DFT results

Calculations on Ga2SiSe (I-42d) (at 300 K) with DFT (r2SCAN) yield a grain-interior phonon thermal conductivity parallel to a at 100 nm grain size of 5.9 W m-1 K-1, a lattice contribution to the thermal conductivity along b within one grain of size 100 nm of 5.9 W m-1 K-1 and a grain-interior phonon thermal conductivity parallel to c at 100 nm grain size of 5.0 W m-1 K-1.

Calculations on Hf2Pd2GaSb (I-42d) (at 600 K) with DFT (r2SCAN) yield a grain-interior phonon thermal conductivity parallel to a at 100 nm grain size of 3.2 W m-1 K-1, a lattice contribution to the thermal conductivity along b within one grain of size 100 nm of 3.2 W m-1 K-1 and a grain-interior phonon thermal conductivity parallel to c at 100 nm grain size of 3.0 W m-1 K-1.